Simulation summary

With r²SCAN, we obtain for PdTa3 (No. 65) a calculated band-gap energy of 0.00 eV.
Calculations on HMgRaSb (No. 156) (same cell size and shape as RaMgAsH) with HSE yield a calculated band-gap energy of 2.37 eV.
Calculations on GaO8Pb4Ta (No. 65) (at p = 2 GPa) with mBJ yield a calculated band-gap energy of 2.69 eV.
With PBEsol+D3(BJ), we obtain for SrBi2O6 (P-31m) (+2% uniaxial strain along [11-20]) a calculated band-gap energy of 1.16 eV. Experimentally, unstrained SrBi2O6 (P-31m) has an optical gap of 2.0 eV (diffuse reflectance).
With HSE, we obtain for Al4CCl6O (No. 160) a calculated band-gap energy of 3.35 eV.
With HSE, we obtain for Ir7W (No. 225) a calculated band-gap energy of 0.00 eV.
With evGW0@r2SCAN, we obtain for Al4InN7Sc2 (No. 160) a calculated band-gap energy of 2.80 eV.
Calculations on Au (No. 191) with LDA (VWN) yield a calculated band-gap energy of 0.00 eV. Measurements on Au (phase not stated) find a band gap of 0 eV (a metal, no gap).